Calculations on cubic Fe6ZnHgC2 (Fm-3m) with GGA-PBEsol (remark: doubtful: it includes the strain energy of another functional's geometry) yield an enthalpy of mixing ΔH_mix from the Pm-3m end members Fe3ZnC and Fe3HgC of 7.459 meV/atom.